We ran PBE on Li5SbO5 (C2/m) (remark: doubtful) and found that its direction-averaged hole mass m_h (harmonic mean) is 1.468 mₑ.
When SnSi4C (P3m1) ((0001)-plane biaxial strain: +0.8%) is calculated with SCAN, the calculated E_gap is 0.00 eV.